Computed values

Compound  Space group  Case  Functional  Remark  Result
Ga/F co-doped o-Hf0.5Zr0.5O2 (nonpolar Pbcn, Ga on 3.12% of cation sites, F on 1.56% of anion sites)  -  stress-free, one quasi-random Zr16Hf15GaO63F cell  r2SCAN+rVV10  not checked against measurements  shortest edge of the pseudocubic cell 4.947 Å; middle edge of the pseudocubic cell 5.193 Å; longest edge of the pseudocubic cell 5.679 Å
amorphous InGaZnO4 with one added water molecule (intact or forming two hydroxyl groups)  -  mean over sites beside voids, Fermi level at the conduction band minimum, against water vapour  HSE06 (relaxed in HSE06)  a learned potential made the glass; not checked against measurements, and a related check on crystals missed; without dispersion  formation energy (charge 0, as two hydroxyls) -0.83 eV; formation energy (charge 0, as a whole molecule) -0.49 eV
platinum  Fm-3m  O_i diffusion  PBEsol on rescaled r2SCAN geometries  the same calculation in r2SCAN missed its lab check on diffusivities; run without spin, though r2SCAN would give the crystal moments  migration barrier for diffusion in three dimensions (without zero-point energy) 1.58 eV; migration barrier for diffusion in three dimensions (with zero-point energy from r2SCAN) 1.55 eV
gas-phase dissociative electron attachment e⁻ + NEt2 → CH3CHNCH2CH3 + H⁻  -  parent molecule: diethylaminyl radical  CCSD(T)//ωB97X-D3(BJ)  not checked against measurements  thermochemical threshold energy at 0 K 0.50 eV
bare Co(0001) surface  -  reaction MoO2Cl2 → MoO2Cl* + Cl* at a full inhibitor layer of (dimethylamino)trimethylsilane (bound by SiMe3(NMe2) → SiC5H14N* + ½ H2; 2.0 per nm²), less one molecule per cell,, 1.47 nm² cell  r2SCAN+rVV10  not checked against measurements  reaction energy (from the separated reactants to the adsorbed products) -3.43 eV
gas-phase dissociative ionization e⁻ + Htriaz → (CH3)2CHNN⁺ (as loosely held pieces) + NHiPr + 2 e⁻  -  parent molecule: 1,3-diisopropyltriazene  ωB97M-V//ωB97X-D3(BJ)  -  thermochemical threshold energy at 0 K 8.29 eV
aniline adsorbed on hydroxylated monoclinic HfO2(-111), with 2.3 terminal OH, 2.3 bridging OH and 2.3 H2O per nm²  -  coverage 0.76 per nm², intact  ωB97M-V//r2SCAN+rVV10  not checked against measurements  adsorption energy (negative if bound) -1.39 eV
α-cristobalite SiO2(101) surface with 4.9 single silanols/nm²  -  etch step (*NH)(*O)2SiF + HF(g) + NH3(g) → (*NH)(*O)SiF2 + *OH + NH3(g) (HF breaking the Si-O back bond, with NH3 as the proton's relay; NH in place of one of the site's O neighbours), 1.63 nm² cell  HSE06-D3(BJ)//r2SCAN+rVV10 with a ωB97M-V cluster correction  not checked against measurements; a better way to the gas may need less  desorption energy of the gaseous product 0.54 eV
Al(CH3)2Cl on the Al-terminated (110) surface of Al3Ta  -  -  detailed balance with unit sticking on rev-vdW-DF2  this method missed its lab check on binding energies  log10 of the desorption rate constant in s⁻¹ (200 °C) 2.6; log10 of the desorption rate constant in s⁻¹ (300 °C) 5.2; log10 of the desorption rate constant in s⁻¹ (400 °C) 7.1
Al0.75Sc0.25N, layered hexagonal, buckling suppressed by constraint, cation-site dopants Zn (2.08%) and Si (2.08%)  -  stress-free, one quasi-random Al34Sc12SiZnN48 cell  r2SCAN+rVV10  -  mean Bader charge of Al 2.52 e; mean Bader charge of Sc 1.88 e; mean Bader charge of Zn 1.14 e; mean Bader charge of Si 3.14 e; mean Bader charge of N -2.34 e
beta-trisilicon tetranitride  P6_3/m  Pt interstitial (Pt_i), charge +1, spin 1/2, about Ci symmetry, nucleus: N with 3 Si at 1.74 to 1.75 Å, 2.67 Å from the atom with the most spin, mean of 2 alike  r2SCAN on HSE06 geometries  -  quadrupole coupling eQVzz/h of ¹⁴N -2.12 MHz; net spin on the atom (in its Voronoi cell) -0.011 electrons
wurtzite gallium mononitride  -  Li substitutional on Ga adjacent to the F interstitial (Li_Ga–F_i), in its lowest form at each charge  DFT (r2SCAN)  the pair may not be bound; not checked against measurements  transition level above valence band (-2/-3) 1.86 eV; pressure coefficient of the transition level's height above the valence band (-2/-3) 9 meV/GPa; pressure coefficient of the transition level's depth below the conduction band (-2/-3) 27 meV/GPa
Mn + Pd system (two neutral atoms in free space)  -  lowest electronic state found, head-on collision, by centre-of-mass energy  scalar-relativistic Hartree-Fock  not checked against measurements  distance of closest approach (at 3000 eV) 0.423 Å
non-crystalline In–Ga–Zn oxide with [In]:[Ga]:[Zn] = 2:1:3  -  Zn atom (bonded to 4 O; 2.92 Å from the defect) at an O vacancy holding two H (charge +2; as one H on metal and a hydroxyl; the missing O was bonded to 1 In and 3 Zn; nearest metals Zn at 1.7 Å, Zn at 2.2 Å, Zn at 2.2 Å, In at 2.5 Å and Zn at 3.0 Å)  LAK on r2SCAN geometries  such values missed their lab check; a learned potential made the glass  quadrupole coupling C_Q of ⁶⁷Zn -18.1 MHz
clean NiAl(110)  -  surface Ni atom (bonded to 6 Al and 4 Ni, and to C of the adsorbate; level with the adsorbate-free surface's top heavy atom; Ni-Al 2.50 to 2.55 Å, Ni-Ni 2.81 to 2.91 Å, Ni-adsorbate C 1.75 Å) beside reacted W(CO)6 (split into C5O5W (on Al and Ni) and CO (on Ni)), coverage 1.08 per nm²  r2SCAN on r2SCAN+rVV10 geometries  other products may be lower  Bader charge of Ni (ground state) -1.21 e; Bader charge of Ni (with the core hole, counting its charge) -0.53 e
the aqueous cleavage of the P-O bond of PH(O)(OCH2CH3)-OCH2CH3 by acid hydrolysis with H3O⁺  -  3 further explicit waters, etchant at 1 mol/L, associative path  PBE0-D3(BJ)/SMD//B3LYP-D4  this method missed its lab check; a structure keeps a stray imaginary mode; probably too high, as the hydronium must stay beside the bond  Gibbs energy of the product complex relative to the separated reactants (25 °C) 8.1 kJ/mol
rock-salt AlN doped with 16.7 at.% Lu (cation basis)  -  stress-free, one quasi-random Al40Lu8N48 cell  HSE06 on r2SCAN+rVV10 geometries  the same calculation in r2SCAN+rVV10 missed its lab check  energy relative to the wurtzite phase 321.5 meV per formula unit
the gas-phase dissociative ionization e⁻ + SO2F2 → SO2F⁺ + F + 2 e⁻  -  -  CCSD(T)//ωB97X-D3(BJ)  not checked against measurements  thermochemical threshold energy at 0 K 15.10 eV
H-terminated Si(100)-(2×1), one H per surface dimer atom  -  reaction hexyne → C6H10* (in which the surface's Si-Si bond parts; hexyne = 3-hexyne), 1.18 nm² cell, gas at 10 Pa  transition-state theory on r2SCAN+rVV10  this method missed its lab check on sticking probabilities; with estimated vibrations  log10 of the prefactor of the reaction from the adsorbed state in s⁻¹ (250 °C) 11.3; log10 of the rate constant of the reaction from the adsorbed state in s⁻¹ (250 °C) -5.7
Al3Os2  I4/mmm  Al_Os-V_Os pair  DFT (r2SCAN)  this method missed its lab check on diffusion in compounds; uses lower magnetic states in which it wasn't relaxed  effective formation energy (stoichiometric crystal at 300 °C) 2.87 eV
reaction Al(CH3CH(CH2)CH3)3Cl* → Al(CH3CH(CH2)CH3)2Cl* + CH3CH(CH2)CH3* on Al-terminated θ-CuAl2(001)  -  -  harmonic transition-state theory on r2SCAN+rVV10//rev-vdW-DF2  the same calculation in rev-vdW-DF2 missed its lab check on barriers; only an estimate, as no saddle converged  log10 of the forward rate constant in s⁻¹ (200 °C) 8.2; log10 of the forward rate constant in s⁻¹ (300 °C) 9.2; log10 of the forward rate constant in s⁻¹ (400 °C) 9.9; log10 of the backward rate constant in s⁻¹ (300 °C, per site at unit coverages) 4.6
BH⁻ formation through loss of neutral PH3 in DEA to gaseous BH(PH3)  -  -  PBE0-D3(BJ)//ωB97X-D3(BJ)  not checked against measurements  thermochemical threshold energy at 0 K 1.00 eV
gaseous CH2CHNH2  -  -  PBE0-D3(BJ)  -  dipole moment 1.59 D; HOMO energy -6.06 eV; computed HOMO-LUMO gap 5.85 eV; zero-point energy 181.5 kJ/mol; standard entropy at 298 K 266 J/(mol K)
structural model 2 of the SiO2 film on Si3N4  -  N atom (bonded to 1 N at 1.55 Å and 3 Si at 1.80 to 1.91 Å; 1.5 Å from the defect's centre; 6.3 Å into the amorphous Si3N4 from the interface) at an N dangling bond (backed by two Si) (charge +1; 5.3 Å into the amorphous Si3N4 from the interface) in a stack  HSE06 ΔSCF  atoms' shifts narrowly missed their lab check; one small model of the interface  core-level N 1s binding-energy shift (relative to the same atom without the defect) 3.02 eV
reaction Mo((CH3)3CN)2Cl2(g) + 9 H2O2(g) → Mo(s) + 2 CH3CN(g) + 4 CO(g) + 2 HCl(g) + 14 H2O(g)  -  -  r2SCAN+rVV10//rev-vdW-DF2  this method missed its lab check, putting depositions too far uphill  electronic reaction energy -18.94 eV; reaction free energy with each gas at 1 bar (200 °C) -28.30 eV; reaction free energy with each gas at 1 bar (300 °C) -30.07 eV; reaction free energy with each gas at 1 bar (400 °C) -31.81 eV
a Si dangling bond (backed by three Si) with added OH near the interface of Al2O3 on Si(001)  -  0.9 Å into the Si from interface 1, the upper (001) face of Si against Al2O3  DFT (r2SCAN)  one site in one model; the passivant also bonds to other atoms; this method missed its lab check  O-H bond length (charge state 0) 0.991 Å; harmonic O-H stretch wavenumber (charge state 0) 3188 cm-1; anharmonic O-H stretch wavenumber (charge state 0) 2830 cm-1; harmonic O-D stretch wavenumber (charge state 0) 2321 cm-1; anharmonic O-D stretch wavenumber (charge state 0) 2135 cm-1
gas-phase reaction ZnCl(OMe) → ZnHCl + HCHO  -  -  PBE0-D3(BJ)  not checked against measurements  activation enthalpy at 298 K (one step) 152.9 kJ/mol; activation entropy at 298 K and 1 bar (one step) -9 J/(mol K)
free-standing (101) slab of polar orthorhombic (Pca21) Hf0.5Zr0.5O2 with 8 cation layers  -  polar axis c, Hf and Zr in alternate planes, at -3% biaxial strain, with 1 × (OH⁻ added on the positive face and H⁺ added on the negative face) per 35 Å² cell  LDA on r2SCAN+rVV10 geometries  not checked against measurements; sensitive to the arrangement of H  vacuum level at the polarization's positive face minus that at its negative face -0.06 eV
gas-phase dissociative ionization e⁻ + SiF2(OSiMe3) → SiF(OSiMe3)⁺ + F + 2 e⁻  -  -  ωB97M-V//ωB97X-D3(BJ)  not checked against measurements  thermochemical threshold energy at 0 K 13.48 eV
aqueous Si-O scission with the HF/H3O⁺ pair as the etchant (Si(OSiH3)2(OH)-OH cluster for SiO2)  -  3 further explicit waters, etchant at 1 mol/L, its parts already together, associative path  PBE0-D3(BJ)/SMD//B3LYP-D4  this method missed its lab check; in ωB97M-V/SMD it lies below a neighboring minimum, so is no barrier from that side  Gibbs energy of the second transition state relative to the separated reactants (H transfer, 25 °C) 46.9 kJ/mol; Gibbs energy of the third transition state relative to the separated reactants (H transfer, 25 °C) 41.9 kJ/mol; Gibbs energy of the fourth transition state relative to the separated reactants (H transfer, 25 °C) 39.8 kJ/mol
adsorbed hydrogen atom on an iridium (111) surface already bearing 1.9 acetylacetonate groups per square nanometer  -  1.61 nm² cell, acac: acetylacetonate  rev-vdW-DF2  -  shortest bond from adsorbate H to surface Ir 1.60 Å
gas-phase dissociation SiF3(NHMe)⁺ → SiF3⁺ + NHMe  -  -  ωB97M-V//ωB97X-D3(BJ)  not checked against measurements  dissociation energy at 0 K 4.24 eV